Within r²SCAN+U, TiKO2 (I-42d, #122) is found to have a bulk modulus of 56 GPa.
RuO2H (Pmn2_1, #31) was studied in r²SCAN, where its shear modulus equals 85 GPa and its Young's modulus equals 223 GPa.
Ag2La2Ca2Se3S3 (0 1 1) (Pmn2_1, #31) was studied in r²SCAN, where its surface energy equals 0.55 J/m2.
ZnSi3P2 (Cmc21) was studied in HSEsol, where its net magnetic moment equals 0.00 μB/atom.